DFT results

Compound; Space group; System; Method; Remark; Result
Si-H bond oxidation by H2O2 in water (SiGe cluster model Si(GeH3)2(SiH3)-H); -; 3 further explicit waters, etchant at 1 mol/L, multistep oxidation; LC-ωPBE-D3(BJ)/SMD//B3LYP-D4; this method missed its lab check; "Gibbs energy change ΔG for forming the prereaction complex from the separated reactants at 25 °C 29.0 kJ mol⁻¹; ΔG(separated reactants → intermediate adduct) at 25 °C 113.6 kJ mol⁻¹; Gibbs free energy change from the free reactants to the second transition state (H–O bond forms as the Si–H and O–O bonds break) at 25 °C 165.0 kJ mol⁻¹; Gibbs free energy change from the separated reactants to the product complex at 25 °C -385.3 kJ mol⁻¹"
hydroxyl-terminated α-Al2O3(0001) at a bridging OH coverage of 15.3 nm⁻²; -; "surface O atom (bonded to H and 2 Al, and to Ru of the adsorbate; donating 2 H bonds to O; level with the adsorbate-free surface's top heavy atom; one of 2 alike) beside the adsorbed product of the step O-H* + Ru(EtCp)2 → O-Ru(EtCp)* + EtCpH, coverage 0.73 per nm²"; r²SCAN on r²SCAN+rVV10 geometries; the product may have lower forms; "O Bader charge (ground state) -1.46 e; Bader atomic charge q(O) in the core-hole final state, hole charge counted -0.93 e"
amorphous In-Ga-Zn-O (In:Ga:Zn = 2:1:1); -; "O atom (bonded to 1 In, 1 Ga and 1 Zn; to 2 In, 1 Ga and 1 Zn without the defect; 3.49 Å from the defect) at interstitial H (charge +1; as a hydroxyl; nearest metals Zn at 2.3 Å, Zn at 2.3 Å, In at 2.6 Å, Ga at 2.8 Å and In at 3.0 Å)"; HSE06 on r²SCAN geometries; "such values missed their lab check; a learned potential made the glass; the sign means little, as η is near 1"; C_Q(¹⁷O) -4.11 MHz
monoclinic HfO2; P21/c; interstitial Mo, net spin 2 μB at charge +4 and 1 μB at charge +3; HISS; "the spin is unsure; an unsure charge correction; such values missed their lab check"; emission FWHM at 0 K for electron capture in charge state +4 0.51 eV
GaN; -; Hg_Ga center, in its lowest form at each charge; r2SCAN; not checked against measurements; "E(0/+1) - E_VBM 0.04 eV; dε(+1/0)/dP, referenced to the VBM -1 meV/GPa; ∂(E_CBM − ε(+1/0))/∂P 36 meV/GPa"
θ-TaN; P-6m2; Cu_Ta center; PBEsol; not checked against measurements; "ΔEf at a hydrostatic volume change ΔV/V0 = -1.5% -61 meV; ΔEf at a hydrostatic volume change ΔV/V0 = +1.5% 49 meV; change in defect formation energy at -2% biaxial strain in the (001) plane 40 meV; change in defect formation energy at +2% biaxial strain in the (001) plane -128 meV; ΔEf at -1% strain under uniaxial stress along [100] 18 meV; ΔEf at +1% strain under uniaxial stress along [100] -12 meV"
amorphous In-Ga-Zn oxide (In:Ga:Zn = 5:1:6); -; "O atom (bonded to 1 In and 3 Zn; 3.38 Å from the defect) at an O vacancy (charge 0; the missing O was bonded to 1 In, 1 Ga and 2 Zn; nearest metals Ga at 1.7 Å, In at 1.8 Å, Zn at 1.9 Å, Zn at 2.8 Å and Zn at 2.9 Å)"; r2SCAN; "not checked against measurements; a learned potential made the glass; with the core hole its sign may differ"; "O 1s BE shift (initial state only) vs. mean O BE of the defect-free film 0.04 eV; initial-state contribution to the O 1s binding energy shift, referenced to the same atom with no defect present 0.00 eV"
a-InGaZnO4 model prepared by cooling at 3 K/ps; -; "Ga atom (neighbours O at 1.82, 1.85 and 1.90 Å; nearest metal Ga at 3.11 Å; 1.86 Å from the defect) with the most spin in its sphere at an O vacancy (charge +1; the missing O was bonded to 1 Ga and 3 Zn; nearest metals Ga at 1.9 Å, Zn at 2.1 Å, Zn at 2.8 Å, Zn at 3.1 Å and Ga at 3.3 Å)"; r2SCAN; "a learned potential made the glass; it may ionize in a larger cell; this form is never the stable one in HSE06"; "s-like net spin within the atom's PAW radius 0.113 electrons; spin-up minus spin-down p occupancy of the atom's PAW sphere 0.115 electrons; l = 2 spin population in the atom's PAW augmentation sphere 0.001 electrons"
clean ruthenium (0001) surface; -; reaction TaCl5 → TaCl4* + Cl* (dissociative adsorption), 1.01 nm² cell; r²SCAN+rVV10; -; "R(Ta-Cl) in the transition-state geometry, bond broken 3.06 Å; lower bound on the imaginary mode frequency at the first-order saddle point 21 cm^-1"
aqueous conversion of [Ti(C4H3O5)(OH)(H2O)2] (distorted octahedral, singlet, ligand bound by 1 alcohol O and 2 carboxyl O) to [Ti(C4H4O5)(OH)2(H2O)] (trigonal bipyramidal, singlet, ligand bound by 1 alcohol O and 1 carboxyl O, protonated at carboxyl O); -; "balanced by liquid water; ligand, in any protonation state: L-malate"; ωB97M-V/SMD//B3LYP-D4 with no outer waters; not checked against measurements; standard free energy change ΔG° at 25 °C 11.4 kJ mol⁻¹
gaseous MeC≡CMe⁺; -; doublet, cation of: 2-butyne; ωB97X-D3(BJ); -; zero point energy (ZPE) 2.207 eV
enol tautomer of acetylacetone on pristine AlN(10-10); -; coverage 1.08 per nm², reacted: split into C5H7O2 (on Al and N) and H (on N), 1 O-H bond opened; HSE06-D3//r²SCAN+rVV10; "not checked against measurements; other products may be lower"; reaction energy for chemisorption from the gas, with reaction at the surface (negative = exothermic) -5.21 eV